Calculated properties

Crystal & Symmetry & Method & Remark & Mixing energy relative to TeP$_{2}$O$_{6}$F$_{2}$ and TeP$_{2}$O$_{6}$Cl$_{2}$ in the P$\bar{3}$ structure [meV atom⁻¹] \\
\hline
TeP$_{2}$O$_{6}$ClF & P3, no. 143 & r2SCAN+D3(BJ) & doubtful: the cell and its end members may not have kept one structure & 2.027 \\